Relaxed structures from a DFT study of Cr on Ge's site at the Lomer edge dislocation in Ge (Fd-3m)

They can include metastable forms and reference structures, such as a clean host or a free molecule. Learned potentials proposed many of the starting structures, and made any amorphous part.

The defect in the dipole's cell (CrGe559, charge +2, net moment 2.1 μB), relaxed in r2SCAN:
560
Lattice="19.962 -20.1924 -2.0262 19.9653 20.1924 1.9898 0 0 16.0607" pbc="T T T"
Ge 19.962 -18.028 -0.017
Ge 22.1 -16.591 -0.021
Ge 18.073 -16.524 -0.018
Ge 20.491 -12.265 -0.021
Ge 24.499 -12.272 -0.025
Ge 16.601 -12.186 -0.017
Ge 12.667 -12.082 -0.015
Ge 10.654 -10.763 -0.009
Ge 14.669 -10.752 -0.016
Ge 18.573 -10.772 -0.019
Ge 22.501 -10.816 -0.025
Ge 26.567 -10.849 -0.027
Ge 8.636 -6.771 -0.006
Ge 12.635 -6.769 -0.013
Ge 16.517 -6.599 -0.018
Ge 20.398 -6.478 -0.025
Ge 24.43 -6.449 -0.027
Ge 28.557 -6.312 -0.029
Ge 32.657 -6.315 -0.03
Ge 10.637 -5.476 -0.007
Ge 6.77 -5.267 -0.004
Ge 14.505 -5.26 -0.012
Ge 18.359 -5.046 -0.021
Ge 22.343 -5.024 -0.025
Ge 26.403 -4.956 -0.028
Ge 34.81 -4.962 -0.031
Ge 30.605 -4.782 -0.029
Ge 9.383 -1.312 -0.007
Ge 11.878 -1.311 -0.006
Ge 5.618 -0.822 0
Ge 15.642 -0.819 -0.017
Ge 1.58 -0.744 0.003
Ge 19.684 -0.741 -0.021
Ge 23.732 -0.688 -0.025
Ge 37.456 -0.68 -0.024
Ge 27.826 -0.565 -0.037
Ge 33.333 -0.546 -0.039
Ge 19.649 -19.445 1.99
Ge 22.327 -15.159 1.985
Ge 18.348 -15.124 1.996
Ge 20.393 -13.695 1.983
Ge 24.418 -13.739 1.982
Ge 16.559 -13.526 2.012
Ge 10.641 -9.423 1.995
Ge 14.665 -9.415 1.992
Ge 18.569 -9.382 1.99
Ge 22.502 -9.364 1.983
Ge 26.57 -9.345 1.981
Ge 30.607 -9.34 1.979
Ge 8.628 -8.103 2.001
Ge 12.659 -8.099 1.997
Ge 16.595 -7.968 1.992
Ge 20.498 -7.904 1.985
Ge 24.504 -7.916 1.981
Ge 28.582 -7.83 1.979
Ge 10.632 -4.174 1.999
Ge 6.856 -3.905 2.002
Ge 14.408 -3.901 1.995
Ge 18.164 -3.63 1.984
Ge 22.157 -3.591 1.981
Ge 26.273 -3.493 1.979
Ge 34.935 -3.498 1.976
Ge 30.606 -3.247 1.978
Ge 8.859 -2.601 2
Ge 12.405 -2.599 2.002
Ge 5.176 -2.221 2.006
Ge 16.09 -2.214 1.992
Ge 20.052 -2.148 1.988
Ge 24.079 -2.106 1.983
Ge 37.125 -2.113 1.972
Ge 28.243 -1.968 1.98
Ge 32.962 -1.974 1.975
Ge 8.254 1.969 2.002
Ge 13.01 1.97 1.995
Ge 4.065 2.112 2.006
Ge 17.194 2.11 1.991
Ge 21.242 2.157 1.986
Ge 25.243 2.226 1.982
Cr 32.925 2.188 1.987
Ge 35.887 2.271 1.972
Ge 28.988 2.632 1.974
Ge 10.632 3.238 1.998
Ge 6.277 3.494 2.002
Ge 14.988 3.49 1.997
Ge 19.123 3.593 1.994
Ge 23.145 3.633 1.991
Ge 26.951 3.907 1.982
Ge 31.074 3.861 1.982
Ge 34.294 4.151 1.97
Ge 8.617 7.824 1.999
Ge 12.669 7.822 1.997
Ge 16.754 7.914 1.995
Ge 20.767 7.912 1.992
Ge 24.67 7.977 1.985
Ge 28.618 8.078 1.981
Ge 10.643 9.33 1.998
Ge 14.682 9.338 1.996
Ge 18.755 9.363 1.994
Ge 22.695 9.394 1.989
Ge 26.612 9.405 1.987
Ge 24.73 13.574 1.987
Ge 16.823 13.736 1.995
Ge 20.851 13.699 1.992
Ge 22.892 15.128 1.991
Ge 18.909 15.158 1.992
Ge 30.701 5.356 3.892
Ge 20.037 -18.038 3.996
Ge 22.142 -16.592 3.993
Ge 18.162 -16.549 3.998
Ge 20.49 -12.267 3.995
Ge 24.498 -12.272 3.99
Ge 16.608 -12.174 4.02
Ge 12.654 -12.061 4.012
Ge 14.669 -10.751 4.003
Ge 18.58 -10.766 4.005
Ge 22.5 -10.818 3.99
Ge 26.567 -10.85 3.988
Ge 10.644 -10.749 4.01
Ge 8.636 -6.773 4.008
Ge 12.634 -6.769 4.003
Ge 16.517 -6.599 3.998
Ge 20.398 -6.478 3.992
Ge 24.43 -6.449 3.988
Ge 28.557 -6.312 3.988
Ge 32.657 -6.315 3.986
Ge 10.636 -5.475 4.007
Ge 6.77 -5.268 4.01
Ge 14.505 -5.261 4.003
Ge 18.359 -5.046 3.995
Ge 22.343 -5.024 3.991
Ge 26.403 -4.956 3.988
Ge 34.81 -4.962 3.982
Ge 30.606 -4.782 3.985
Ge 9.383 -1.312 4.007
Ge 11.877 -1.311 4.008
Ge 5.617 -0.822 4.012
Ge 15.642 -0.819 3.997
Ge 1.579 -0.746 4.012
Ge 19.684 -0.741 3.992
Ge 23.731 -0.687 3.987
Ge 37.453 -0.679 3.968
Ge 27.824 -0.565 3.994
Ge 33.33 -0.547 3.989
Ge 7.848 0.553 4.01
Ge 13.415 0.555 4.003
Ge 3.737 0.693 4.014
Ge 17.529 0.693 4
Ge 21.581 0.748 3.996
Ge 25.619 0.821 3.994
Ge 35.558 0.831 3.983
Ge 29.332 1.313 3.999
Ge 31.788 1.336 3.997
Ge 10.64 4.773 4.006
Ge 6.427 4.955 4.008
Ge 14.855 4.953 4.003
Ge 18.926 5.028 3.999
Ge 22.917 5.05 3.992
Ge 26.772 5.263 3.982
Ge 34.504 5.358 4.037
Ge 8.587 6.305 4.006
Ge 12.694 6.303 4.004
Ge 16.831 6.446 4.002
Ge 20.873 6.483 3.999
Ge 24.759 6.605 3.992
Ge 28.701 6.696 3.952
Ge 32.599 6.802 4.002
Ge 14.683 10.842 4.003
Ge 18.752 10.817 4.001
Ge 22.689 10.789 3.996
Ge 26.596 10.752 3.989
Ge 24.667 12.199 3.994
Ge 16.749 12.268 4.002
Ge 20.759 12.27 3.999
Ge 12.669 12.36 4.004
Ge 23.072 16.548 3.998
Ge 19.086 16.594 4
Ge 21.191 18.034 3.997
Ge 19.676 -19.446 6.005
Ge 22.33 -15.158 6.001
Ge 18.356 -15.129 6.004
Ge 20.393 -13.696 6.001
Ge 24.42 -13.739 5.998
Ge 16.525 -13.572 6.007
Ge 10.635 -9.417 6.016
Ge 14.663 -9.412 6.008
Ge 18.572 -9.377 6.011
Ge 22.502 -9.364 5.998
Ge 26.57 -9.346 5.996
Ge 30.607 -9.341 5.994
Ge 8.623 -8.1 6.019
Ge 12.657 -8.097 6.012
Ge 16.594 -7.968 6.008
Ge 20.5 -7.902 6.003
Ge 24.504 -7.917 5.996
Ge 28.582 -7.831 5.995
Ge 10.632 -4.174 6.014
Ge 6.855 -3.905 6.016
Ge 14.408 -3.9 6.009
Ge 18.164 -3.628 5.999
Ge 22.159 -3.588 5.995
Ge 26.271 -3.496 5.997
Ge 34.942 -3.498 5.989
Ge 30.603 -3.251 5.997
Ge 8.858 -2.601 6.015
Ge 12.405 -2.599 6.016
Ge 5.177 -2.22 6.02
Ge 16.091 -2.213 6.007
Ge 20.053 -2.146 6.003
Ge 24.081 -2.103 5.998
Ge 37.127 -2.101 5.982
Ge 28.244 -1.976 6
Ge 32.96 -1.982 6.003
Ge 8.264 1.968 6.017
Ge 13.007 1.969 6.01
Ge 4.094 2.109 6.021
Ge 17.182 2.109 6.006
Ge 21.211 2.154 6.001
Ge 25.171 2.219 5.998
Ge 36.05 2.227 5.988
Ge 28.851 2.619 5.998
Ge 32.387 2.585 6.007
Ge 10.634 3.238 6.013
Ge 6.292 3.493 6.016
Ge 14.982 3.491 6.012
Ge 19.105 3.595 6.009
Ge 23.1 3.637 6.006
Ge 26.848 3.913 5.999
Ge 34.377 3.915 5.989
Ge 30.636 4.186 5.982
Ge 8.617 7.823 6.014
Ge 12.669 7.821 6.011
Ge 16.754 7.913 6.009
Ge 20.768 7.912 6.004
Ge 24.672 7.975 5.997
Ge 28.636 8.056 5.961
Ge 10.643 9.33 6.012
Ge 14.682 9.337 6.01
Ge 18.755 9.363 6.008
Ge 22.697 9.393 6.003
Ge 26.625 9.389 5.983
Ge 24.73 13.574 6
Ge 16.823 13.736 6.01
Ge 20.851 13.699 6.006
Ge 22.891 15.128 6.004
Ge 18.909 15.158 6.006
Ge 20.044 -18.038 8.012
Ge 22.147 -16.592 8.009
Ge 18.17 -16.548 8.011
Ge 20.491 -12.268 8.009
Ge 24.498 -12.273 8.006
Ge 16.594 -12.2 8.013
Ge 12.661 -12.076 8.016
Ge 26.567 -10.851 8.004
Ge 10.647 -10.757 8.021
Ge 14.669 -10.755 8.015
Ge 18.567 -10.782 8.011
Ge 22.5 -10.818 8.005
Ge 8.631 -6.768 8.024
Ge 12.633 -6.767 8.017
Ge 16.516 -6.596 8.012
Ge 20.401 -6.472 8.005
Ge 24.429 -6.45 8.004
Ge 28.557 -6.314 8.003
Ge 32.659 -6.317 8.001
Ge 10.634 -5.475 8.022
Ge 6.766 -5.265 8.025
Ge 14.504 -5.259 8.018
Ge 18.36 -5.044 8.01
Ge 22.346 -5.02 8.006
Ge 26.402 -4.958 8.005
Ge 34.812 -4.964 7.998
Ge 30.608 -4.785 8.003
Ge 9.385 -1.314 8.023
Ge 11.878 -1.312 8.023
Ge 1.597 -0.751 8.029
Ge 5.626 -0.825 8.028
Ge 15.641 -0.819 8.013
Ge 19.683 -0.741 8.009
Ge 23.733 -0.688 8.005
Ge 37.485 -0.692 7.994
Ge 27.84 -0.551 8.002
Ge 33.388 -0.559 8.002
Ge 7.853 0.553 8.025
Ge 13.414 0.554 8.019
Ge 3.75 0.692 8.029
Ge 17.526 0.693 8.016
Ge 21.578 0.749 8.012
Ge 25.616 0.826 8.008
Ge 35.612 0.827 7.996
Ge 29.373 1.318 8
Ge 31.862 1.308 8.018
Ge 10.639 4.772 8.021
Ge 6.43 4.955 8.024
Ge 14.852 4.953 8.018
Ge 18.918 5.029 8.015
Ge 22.901 5.054 8.01
Ge 26.751 5.272 8.004
Ge 34.477 5.28 7.997
Ge 30.624 5.476 7.999
Ge 8.587 6.305 8.021
Ge 12.692 6.303 8.019
Ge 16.826 6.447 8.018
Ge 20.862 6.487 8.015
Ge 24.741 6.611 8.01
Ge 28.629 6.771 8.001
Ge 32.613 6.787 8
Ge 26.601 10.742 7.993
Ge 14.683 10.841 8.018
Ge 18.753 10.816 8.015
Ge 22.689 10.789 8.009
Ge 24.671 12.192 8.003
Ge 16.75 12.267 8.016
Ge 20.759 12.27 8.013
Ge 12.669 12.358 8.019
Ge 23.073 16.546 8.013
Ge 19.085 16.599 8.01
Ge 21.193 18.035 8.011
Ge 19.677 -19.447 10.019
Ge 22.33 -15.159 10.018
Ge 18.356 -15.129 10.019
Ge 20.394 -13.696 10.016
Ge 24.42 -13.739 10.014
Ge 16.525 -13.571 10.019
Ge 10.634 -9.416 10.023
Ge 14.663 -9.412 10.019
Ge 18.571 -9.377 10.01
Ge 22.501 -9.366 10.013
Ge 26.569 -9.347 10.011
Ge 30.607 -9.342 10.009
Ge 8.622 -8.099 10.032
Ge 12.656 -8.097 10.026
Ge 16.594 -7.967 10.02
Ge 20.5 -7.901 10.011
Ge 24.502 -7.919 10.012
Ge 28.582 -7.833 10.01
Ge 10.633 -4.175 10.03
Ge 6.857 -3.906 10.034
Ge 14.408 -3.9 10.025
Ge 18.164 -3.629 10.015
Ge 22.158 -3.588 10.012
Ge 26.275 -3.491 10.009
Ge 34.948 -3.503 10.006
Ge 30.611 -3.247 10.009
Ge 8.859 -2.602 10.03
Ge 12.406 -2.599 10.032
Ge 5.18 -2.221 10.037
Ge 16.09 -2.213 10.023
Ge 20.053 -2.147 10.019
Ge 24.08 -2.104 10.014
Ge 37.14 -2.111 10.002
Ge 28.247 -1.968 10.01
Ge 32.976 -1.982 10.006
Ge 8.266 1.968 10.033
Ge 13.006 1.969 10.026
Ge 4.099 2.109 10.036
Ge 17.18 2.11 10.022
Ge 21.208 2.155 10.017
Ge 25.168 2.221 10.013
Ge 36.062 2.226 10.003
Ge 28.849 2.606 10.006
Ge 32.397 2.606 10.01
Ge 10.635 3.238 10.029
Ge 6.295 3.494 10.032
Ge 14.981 3.491 10.027
Ge 19.102 3.596 10.024
Ge 23.095 3.639 10.021
Ge 26.848 3.911 10.013
Ge 34.392 3.919 10.005
Ge 30.626 4.178 10.01
Ge 8.617 7.823 10.029
Ge 12.668 7.821 10.027
Ge 16.751 7.914 10.025
Ge 20.762 7.914 10.022
Ge 24.662 7.982 10.016
Ge 28.601 8.102 10.011
Ge 10.642 9.329 10.028
Ge 14.681 9.338 10.025
Ge 18.751 9.365 10.025
Ge 22.689 9.398 10.02
Ge 26.597 9.421 10.017
Ge 24.736 13.562 10.016
Ge 16.826 13.734 10.024
Ge 20.851 13.699 10.02
Ge 22.897 15.12 10.019
Ge 18.909 15.161 10.018
Ge 20.038 -18.039 12.028
Ge 18.163 -16.55 12.023
Ge 22.142 -16.592 12.025
Ge 20.489 -12.268 12.025
Ge 24.498 -12.273 12.022
Ge 16.607 -12.173 12.006
Ge 12.652 -12.061 12.019
Ge 26.567 -10.851 12.02
Ge 14.668 -10.751 12.027
Ge 18.58 -10.765 12.017
Ge 22.499 -10.819 12.022
Ge 10.643 -10.749 12.032
Ge 8.636 -6.772 12.041
Ge 12.634 -6.768 12.033
Ge 16.517 -6.598 12.027
Ge 20.398 -6.478 12.02
Ge 24.429 -6.45 12.017
Ge 28.557 -6.314 12.016
Ge 32.658 -6.317 12.015
Ge 10.636 -5.475 12.038
Ge 6.77 -5.267 12.043
Ge 14.505 -5.26 12.034
Ge 18.359 -5.045 12.025
Ge 22.343 -5.023 12.021
Ge 26.402 -4.958 12.016
Ge 34.811 -4.963 12.015
Ge 30.607 -4.785 12.014
Ge 9.385 -1.313 12.038
Ge 11.879 -1.312 12.039
Ge 1.598 -0.752 12.045
Ge 5.625 -0.824 12.044
Ge 15.641 -0.819 12.029
Ge 19.683 -0.741 12.024
Ge 23.733 -0.687 12.02
Ge 37.485 -0.692 12.01
Ge 27.84 -0.552 12.017
Ge 33.388 -0.56 12.01
Ge 7.853 0.554 12.041
Ge 13.414 0.555 12.034
Ge 3.75 0.692 12.044
Ge 17.526 0.693 12.031
Ge 21.578 0.749 12.026
Ge 25.616 0.826 12.022
Ge 35.612 0.827 12.01
Ge 29.373 1.318 12.013
Ge 31.862 1.308 12.003
Ge 10.639 4.772 12.037
Ge 6.43 4.955 12.04
Ge 14.851 4.953 12.034
Ge 18.918 5.029 12.031
Ge 22.901 5.054 12.027
Ge 26.751 5.271 12.018
Ge 34.478 5.28 12.013
Ge 30.624 5.476 12.018
Ge 8.587 6.305 12.037
Ge 12.692 6.303 12.035
Ge 16.825 6.447 12.033
Ge 20.862 6.487 12.031
Ge 24.741 6.611 12.025
Ge 28.629 6.771 12.024
Ge 32.613 6.786 12.013
Ge 26.599 10.744 12.038
Ge 14.684 10.841 12.034
Ge 18.753 10.817 12.033
Ge 22.688 10.791 12.028
Ge 24.67 12.195 12.033
Ge 16.75 12.267 12.033
Ge 20.758 12.273 12.03
Ge 12.669 12.357 12.034
Ge 23.078 16.543 12.027
Ge 19.093 16.591 12.03
Ge 21.199 18.031 12.026
Ge 19.65 -19.443 14.036
Ge 22.326 -15.16 14.034
Ge 18.346 -15.126 14.027
Ge 20.391 -13.696 14.035
Ge 24.418 -13.74 14.03
Ge 16.56 -13.526 14.014
Ge 10.64 -9.423 14.044
Ge 14.665 -9.415 14.035
Ge 18.569 -9.382 14.031
Ge 22.502 -9.364 14.027
Ge 26.57 -9.346 14.026
Ge 30.607 -9.341 14.024
Ge 8.628 -8.103 14.05
Ge 12.659 -8.098 14.042
Ge 16.595 -7.968 14.036
Ge 20.498 -7.904 14.029
Ge 24.504 -7.916 14.026
Ge 28.582 -7.831 14.025
Ge 10.633 -4.174 14.045
Ge 6.856 -3.905 14.049
Ge 14.408 -3.901 14.041
Ge 18.164 -3.629 14.03
Ge 22.157 -3.589 14.027
Ge 26.271 -3.496 14.021
Ge 34.942 -3.498 14.024
Ge 30.603 -3.251 14.02
Ge 8.859 -2.601 14.046
Ge 12.406 -2.599 14.047
Ge 16.091 -2.213 14.038
Ge 20.053 -2.147 14.034
Ge 24.08 -2.104 14.029
Ge 37.128 -2.102 14.023
Ge 28.243 -1.977 14.02
Ge 32.96 -1.982 14.009
Ge 8.264 1.968 14.049
Ge 13.007 1.969 14.041
Ge 17.182 2.11 14.037
Ge 21.211 2.155 14.032
Ge 25.172 2.219 14.028
Ge 36.05 2.227 14.018
Ge 28.852 2.618 14.014
Ge 32.387 2.586 14.014
Ge 10.634 3.238 14.045
Ge 6.293 3.494 14.048
Ge 14.982 3.491 14.042
Ge 19.105 3.595 14.04
Ge 23.1 3.637 14.037
Ge 26.849 3.912 14.026
Ge 34.378 3.915 14.02
Ge 30.636 4.185 14.037
Ge 8.617 7.823 14.045
Ge 12.669 7.821 14.043
Ge 16.754 7.913 14.041
Ge 20.768 7.912 14.039
Ge 24.671 7.976 14.034
Ge 10.643 9.329 14.044
Ge 14.683 9.337 14.042
Ge 18.755 9.363 14.041
Ge 22.696 9.395 14.036
Ge 24.729 13.575 14.035
Ge 16.825 13.735 14.042
Ge 20.851 13.701 14.04
Ge 22.891 15.129 14.038
Ge 18.909 15.162 14.041
Ge 5.177 -2.22 14.053
Ge 4.094 2.109 14.052
Ge 28.634 8.056 14.061
Ge 26.625 9.391 14.05
Ge 13.415 0.554 16.049
Ge 17.529 0.693 16.046
Ge 21.582 0.748 16.041
Ge 25.62 0.82 16.035
Ge 35.561 0.83 16.022
Ge 29.337 1.312 16.015
Ge 31.796 1.34 16.028
Ge 14.855 4.953 16.05
Ge 18.925 5.028 16.047
Ge 22.916 5.051 16.045
Ge 26.771 5.263 16.039
Ge 34.504 5.361 15.969
Ge 16.83 6.446 16.049
Ge 20.872 6.483 16.048
Ge 24.759 6.605 16.042
Ge 32.597 6.802 16.011
Ge 14.683 10.842 16.049
Ge 18.753 10.817 16.048
Ge 22.689 10.79 16.043
Ge 26.595 10.752 16.042
Ge 24.667 12.199 16.042
Ge 16.75 12.267 16.048
Ge 20.759 12.27 16.045
Ge 12.669 12.359 16.05
Ge 23.072 16.549 16.046
Ge 21.192 18.038 16.045
Ge 7.848 0.554 16.056
Ge 3.738 0.693 16.06
Ge 10.639 4.773 16.052
Ge 6.427 4.955 16.056
Ge 30.699 5.355 16.127
Ge 8.586 6.304 16.053
Ge 12.693 6.303 16.05
Ge 28.7 6.696 16.073
Ge 19.085 16.599 16.05
